HSE06 predicts that CoRuHf3Si4 (Cm) has a calculated electronic band gap of 0.00 eV.
PET-MAD-S 1.6 (machine-learned potential) predicts that ZnTiF6 (Fm-3m) has a lowest optical phonon frequency at Γ (imaginary shown as negative) of -37.96 cm-1.